With Boltzmann equation in PET-MAD, on a structure that the potential relaxed and DFT didn't, we obtain for MgB12C2 [Imma] (temperature: 300) an average κ_L at 300 K (MLIP, BTE) of 30.59 W m⁻¹ K⁻¹, a κ_L along the highest-κ_L direction (BTE, MLIP, 300 K) of 36.82 W m⁻¹ K⁻¹, a lowest directional lattice thermal conductivity at 300 K from the Boltzmann transport equation with a machine-learning interatomic potential of 23.36 W m⁻¹ K⁻¹, a κ_ph anisotropy ratio (max/min, 300 K, MLFF + BTE) of 1.58, a mean lattice contribution to the thermal conductivity at 300 K with all elements monoisotopic (Boltzmann equation, machine-learnt potential) of 35.76 W m⁻¹ K⁻¹ and a phonon ⟨Γ/ω⟩ at 300 K (MLIP, BTE) of 0.34 %. With Boltzmann equation in PET-MAD, on a structure that the potential relaxed and DFT didn't, we obtain for ZnSiF6 [R-3] (temperature: 300) an average κ_L at 300 K (MLIP, BTE) of 4.50 W m⁻¹ K⁻¹, a κ_L along the highest-κ_L direction (BTE, MLIP, 300 K) of 5.39 W m⁻¹ K⁻¹, a lowest directional lattice thermal conductivity at 300 K from the Boltzmann transport equation with a machine-learning interatomic potential of 4.06 W m⁻¹ K⁻¹, a κ_ph anisotropy ratio (max/min, 300 K, MLFF + BTE) of 1.33, a mean lattice contribution to the thermal conductivity at 300 K with all elements monoisotopic (Boltzmann equation, machine-learnt potential) of 4.52 W m⁻¹ K⁻¹ and a phonon ⟨Γ/ω⟩ at 300 K (MLIP, BTE) of 2.90 %.